Li2BaO2 (P-3m1) was studied in r²SCAN, where its conduction-band effective mass equals 0.75 m0.
InAgC₄N₄ (P4̄3m) was studied in WC (remark: doubtful), where its conduction-band effective mass equals 2.47 m0.
SrNa₂SiO₄ (I4̄2m) was studied in r²SCAN, where its conduction-band effective mass equals 0.44 m0.
Li₃SbSeS₃ (Cm) was studied in vdW-DF3-opt2 (remark: doubtful), where its conduction-band effective mass equals 0.77 m0.
Within GGA-PBEsol, K2NaNbSe4 (I-42m) is found to have a conduction-band effective mass of 0.80 m0.
Within rVV10, MoWSe2Te2 (P-6m2) is found to have a conduction-band effective mass of 0.48 m0.
Within r²SCAN, CdAg₂GeSe₄ (I4̄) is found to have a conduction-band effective mass of 0.08 m0.
Al₃Zn₃Sb₂AsSe₃ (Cm) was studied in r²SCAN, where its conduction-band effective mass equals 0.14 m0.
ZnSrBaF₆ (Imm2) was studied in r²SCAN, where its conduction-band effective mass equals 0.57 m0.
Within optB86b-vdW, Zn₃STeSe (Cc) is found to have a conduction-band effective mass of 0.11 m0.
Ca₂Cs₄TeS₃ (Cm) was studied in r²SCAN, where its conduction-band effective mass equals 0.35 m0.
Bi₂CdBa₂ (Cmc2₁) was studied in HSE12s, where its conduction-band effective mass equals 0.07 m0.
RbLiI2O6 (Pm) was studied in MS0, where its conduction-band effective mass equals 0.77 m0.
Zn₂Hg₂CdS₅ (R3m) was studied in mTASK, where its conduction-band effective mass equals 0.20 m0.
Within rVV10, CrAlO₂Cl₂ (Pmm2) (remark: doubtful: two programs disagree under rVV10) is found to have a conduction-band effective mass of 1.88 m0.
Ba2CaSnSe2S2 (P2/m) was studied in GGA-PBEsol, where its conduction-band effective mass equals 0.42 m0.